Calculated properties

Task: estimate the PBEsol result for CaEu2La3Zn3In3 (space group Imm2).
Answer: average nearest-neighbor distance around Eu (CN = 8) 3.305 Å